* lutetium niobate (space group P2/c, monoclinic): SevenNet-l3i5 (machine-learned potential) heat of formation -3.11 eV atom⁻¹
* InCsI2 (space group P-3m1, trigonal): PET-OMAD-S (machine-learned potential) heat of formation -1.06 eV atom⁻¹
* ordered Ga0.5Al0.5 (space group R-3m, rhombohedral): rSCAN (remark: doubtful: it includes the strain energy of another functional's geometry) heat of formation 0.09 eV atom⁻¹
* SnBa2 (space group Pnma, orthorhombic): DFT (LDA) (remark: doubtful: it includes the strain energy of another functional's geometry) heat of formation -0.71 eV atom⁻¹
* 3R-molybdenum ditelluride (space group R3m, rhombohedral), freestanding sheet, 1L: DFT (LDA) (remark: doubtful: it includes the strain energy of another functional's geometry) heat of formation -0.15 eV atom⁻¹
* SrCa3Si8 (space group C222): DFT (PBE) (remark: doubtful: it includes the strain energy of another functional's geometry) heat of formation -0.40 eV atom⁻¹
* Zr2Hf2CN3 (space group R-3m, rhombohedral): DFT (PBE) heat of formation -1.58 eV atom⁻¹
* potassium aurate (space group P21/c, monoclinic): DFT (r2SCAN) (remark: doubtful: it includes the strain energy of another functional's geometry) heat of formation -0.75 eV atom⁻¹
* α-Si3N4 (space group P31c): MACE-MPA-0 (machine-learned potential) heat of formation -1.16 eV atom⁻¹ [experiment: formation enthalpy -828.9 kJ/mol, or -1.227 eV/atom (α)]
* ordered Si0.5Ge0.25Sn0.25 (space group R3m, rhombohedral): PET-OMAD-S (machine-learned potential) heat of formation 0.10 eV atom⁻¹
* rocksalt niobium(IV) carbide: SevenNet-l3i5 (machine-learned potential) heat of formation -0.53 eV atom⁻¹ [experiment: formation enthalpy -140.7 kJ/mol (298 K)]
* BeLiAs (space group P4/nmm, tetragonal): DFT (PBEsol) heat of formation -0.49 eV atom⁻¹